{"formula": "MoCl5/α-cristobalite SiO2(101), single-silanol density 4.9 nm⁻²", "case": "not dissociated, surface concentration 0.61E14 cm-2", "xc": "r²SCAN+rVV10", "closest bonding distance of adsorbate Mo to surface O [Å]": 2.28, "shortest H···Cl hydrogen-bond distance (surface O-H donor) [Å]": 2.46, "largest Mo-Cl bond length change, adsorbed minus free molecule [Å]": -0.087}
{"formula": "MoO2Cl2 adsorbed on the hydroxylated (010) surface of β-Ga2O3 bearing 5.8 terminal OH/nm² and 5.8 bridging OH/nm²", "case": "not dissociated, surface concentration 0.73E14 cm-2", "xc": "r²SCAN+rVV10", "closest bonding distance of adsorbate Mo to surface O [Å]": 2.26, "shortest H···Cl hydrogen-bond distance (surface O-H donor) [Å]": 2.17, "largest Mo-Cl bond length change, adsorbed minus free molecule [Å]": 0.170, "largest Mo-O bond length change, adsorbed minus free molecule [Å]": 0.006}
{"formula": "MoF6/anatase-TiO2(101), clean surface", "case": "not dissociated, surface concentration 0.86E14 cm-2", "xc": "r²SCAN+rVV10", "remark": "at best metastable, as a reacted form is lower in r2SCAN+rVV10", "closest bonding distance of adsorbate Mo to surface O [Å]": 2.07, "closest bonding distance of adsorbate F to surface Ti [Å]": 2.06, "largest Mo-F bond length change, adsorbed minus free molecule [Å]": 0.181}